{"compound": "Ag3Zn3In", "space_group": "P63/m", "method": "rev-vdW-DF2", "calculated Eg [eV]": 0.00}
{"compound": "Ti3Sn(110)", "space_group": "Cmcm, #63", "system": "film thickness 15.0 Å", "method": "HSEsol", "remark": "doubtful: it includes the strain energy of another functional's geometry", "surface energy [J/m^2]": 1.79}
{"compound": "BaIrGa2", "space_group": "R-3m", "method": "PBEsol", "lowest zone-center optical phonon frequency (negative if imaginary) [cm⁻¹]": 62.25}
{"compound": "Mg5Ni3O8", "space_group": "R-3m", "system": "neutral Mg vacancy (site 1 of 3), 32-atom cell", "method": "HSE06", "calculated maximum bandgap in the neighbourhood of the Fermi energy [eV]": 1.124, "net spin magnetization integrated over the cell [μ_B]": 10, "maximum atom-resolved spin moment [μ_B]": 1.700}
{"compound": "BaSrYTaO6", "space_group": "I-4", "method": "DD-r2SCANH", "calculated Eg [eV]": 6.13}
{"compound": "SnZnSSe", "system": "Cd atom occupying a Zn lattice site in a sheet, 1 out of 9", "method": "HSE06", "remark": "doubtful", "EA [eV]": 3.69}
{"compound": "Mg3IrZn8", "space_group": "Cm", "method": "r2SCAN", "electronic density of states near the Fermi level (within about 0.4 eV) [states/eV per atom]": 0.211}
{"compound": "Hf4Bi5Sb3", "space_group": "Fmm2, #42", "method": "BLYP", "remark": "doubtful", "electronic density of states near the Fermi level (within about 0.4 eV) [states/eV per atom]": 0.366}
{"compound": "CdI2-type CaI2", "space_group": "P-3m1", "system": "sheet, 1 layer", "method": "LDA", "orientationally averaged effective hole mass (harmonic average) [m_0]": 0.560}
{"compound": "TiPd4", "space_group": "I4/m", "system": "(001) surface, 3.8 Å film", "method": "mBEEF", "workfunction [eV]": 4.58}
{"compound": "Hf4RhCu", "space_group": "P4/mmm, #123", "method": "PBEsol", "compression modulus [GPa]": 144}
{"compound": "WMo3S7Te", "space_group": "Pm, #6", "system": "neutral Te self-interstitial, 24 atoms per supercell", "method": "LDA", "remark": "doubtful: the cells may differ in a second way, such as a distortion that only some of them made, so their differences needn't come from the stated change", "calculated maximum bandgap in the neighbourhood of the Fermi energy [eV]": 0.215, "calculated HOMO-LUMO energy gap ΔEHL [eV]": 0.215}